We ran DFT-r2SCAN on Sr2Mg12Au7 [P-6] and found that its bulk modulus K is 60 GPa.